Simulation summary

crystal; symmetry; method; remark; magnetization M [μB per atom]
Nb6SnAs; F4132; DFT-LDA; -; 0.00
Sr3La2O6; C2/m; HSE; -; 0.00
Mn7Fe2S8; R-3m; r²SCAN; -; 0.00
InTaO4; I41md; r²SCAN; -; 0.00
Tl2SiF6; Fm-3m; r²SCAN+rVV10; -; 0.00
Th3PoO8; R-3m; HSE; -; 0.00
Al5IrAs4Te2; P42/mmc; r²SCAN; -; 0.00
MoFeO3; R-3; r²SCAN+U; -; 0.00
NpLa2O4S; R-3m; r²SCAN+U; the magnetic order is undecided; 0.38
NbAlBe2O6; R-3; r²SCAN; -; 0.00
Al2Zr3; P4/mbm; r²SCAN; -; 0.00
Nb4Ta2Ba3Si4O26; Cm; r²SCAN; -; 0.00
LaAsO; I41/amd; r²SCAN; -; 0.00
Hf2CN4; P-3m1; r²SCAN; -; 0.00
Ti5Sc2O13; C2/c; r²SCAN; -; 0.00
Sc2Zn4AgNaO8; R-3m; r²SCAN; -; 0.00
beta-SeO2; Pmc21; HSE06+D3; -; 0.00
InCoNbLi; F-43m; r²SCAN; -; 0.00
wurtzite MgS; -; HSEsol; -; 0.00
Sn2MgCaSb4; R-3m; r²SCAN+rVV10; -; 0.00
Fe4Mn5As2Se5; C2/m; r²SCAN; the magnetic order is undecided; 0.00
Pd2B; P42/mnm; r²SCAN; -; 0.00
AlLaN2; I-42d; r²SCAN; -; 0.00
WBa2O5; Pnma; HSE; -; 0.00
Pt2FeSbO8; Cmmm; r²SCAN+U; -; 0.00
VO2F; P21/c; r²SCAN; -; 0.00
ordered Hf0.25Ti0.75O2; P-4m2; r²SCAN+U; -; 0.00
YHfZrPt2AuSb4; I212121; r²SCAN; -; 0.00
CuLa5GeS4; R3m; r²SCAN; the magnetic order is undecided; 0.04
V2LiO2F; P-3m1; r²SCAN+U; -; 0.00
parawollastonite (CaSiO3); -; r²SCAN; -; 0.00
SiB3; Imma; HSE; -; 0.00